DFT results

With r²SCAN+U, we obtain for LaTi(BO3)2 (space group P-1) a shear modulus of 41 GPa and a Young's modulus of 113 GPa.

With r²SCAN, we obtain for O3 Ta1 Ti2 (space group #174) a shear modulus of 109 GPa and a Young's modulus of 283 GPa.

Calculations on Cs1 S6 V1 W2 (space group #189) with r²SCAN+rVV10 yield a shear modulus of 25 GPa and a Young's modulus of 65 GPa.

With PBEsol, we obtain for Ho1 Sc1 Zn1 (space group #62) a shear modulus of 34 GPa and a Young's modulus of 87 GPa.